bare W(110) slab, reaction Mo(CO)6 → Mo(CO)5* + CO* at a full inhibitor layer of trimethoxy(phenyl)silane (bound by SiPh(OMe)3 → SiC9H13O3* + ½ H2; 1.3 per nm²), less one molecule per cell,, A = 1.48 nm² per cell by r2SCAN+rVV10 (remark: not checked against measurements) → energy change of reaction from isolated reactants to adsorbed products -5.72 eV
bare Ru(0001) slab, reaction Ru(EtCp)2 → C14H17Ru* + H* (by C-H scission; Ru(EtCp)2 = bis(ethylcyclopentadienyl)ruthenium) at a full inhibitor layer of (3-aminopropyl)triethoxysilane (bound by APTES → SiC9H22NO3* + ½ H2; 1.3 per nm²), A = 1.57 nm² per cell by r2SCAN+rVV10 (remark: not checked against measurements; the inhibitors move aside, over an unknown barrier) → apparent barrier (transition state vs. separated reactants) -0.17 eV, E<sub>a</sub> from the adsorbed state 0.81 eV, inhibitor-induced shift in transition-state energy (inhibited minus uninhibited surface, each at its best site) 2.12 eV, energy change of reaction from isolated reactants to adsorbed products -1.15 eV